Computed values

Calculations on Bi6O8S (space group R-3) with r2SCAN yield a single-axis rms displacement u_rms (Bi, 0 K) of 0.035 Å, a single-axis rms displacement u_rms (O, 0 K) of 0.066 Å and a single-axis rms displacement u_rms (S, 0 K) of 0.064 Å. With r²SCAN+rVV10, we obtain for ordered MgTe0.5Se0.5 (space group #156) a single-axis rms displacement u_rms (Mg, 0 K) of 0.063 Å, a single-axis rms displacement u_rms (Te, 0 K) of 0.044 Å and a single-axis rms displacement u_rms (Se, 0 K) of 0.047 Å. With r2SCAN, we obtain for tetragonal spinel lithium zinc niobate (space group #95) a single-axis rms displacement u_rms (Li, 0 K) of 0.090 Å, a single-axis rms displacement u_rms (Zn, 0 K) of 0.042 Å, a single-axis rms displacement u_rms (Nb, 0 K) of 0.034 Å and a single-axis rms displacement u_rms (O, 0 K) of 0.056 Å. Calculations on trirutile lithium hexafluorogermanate with r2SCAN yield a single-axis rms displacement u_rms (Li, 0 K) of 0.089 Å, a single-axis rms displacement u_rms (Ge, 0 K) of 0.037 Å and a single-axis rms displacement u_rms (F, 0 K) of 0.061 Å. With r2SCAN, we obtain for Li3Nd3W2O12 (space group Ia-3d) a single-axis rms displacement u_rms (Li, 0 K) of 0.076 Å, a single-axis rms displacement u_rms (Nd, 0 K) of 0.032 Å, a single-axis rms displacement u_rms (W, 0 K) of 0.028 Å and a single-axis rms displacement u_rms (O, 0 K) of 0.054 Å. With r2SCAN, we obtain for Hf3O8Sr2 (space group #12) a single-axis rms displacement u_rms (Sr, 0 K) of 0.039 Å, a single-axis rms displacement u_rms (Hf, 0 K) of 0.029 Å and a single-axis rms displacement u_rms (O, 0 K) of 0.055 Å. Calculations on Mn3Se6Ti (space group #146) with r2SCAN yield a single-axis rms displacement u_rms (Mn, 0 K) of 0.048 Å, a single-axis rms displacement u_rms (Ti, 0 K) of 0.052 Å and a single-axis rms displacement u_rms (Se, 0 K) of 0.045 Å. With r2SCAN, we obtain for alpha-RbN3 (space group I4/mcm) a single-axis rms displacement u_rms (Rb, 0 K) of 0.055 Å and a single-axis rms displacement u_rms (N, 0 K) of 0.080 Å.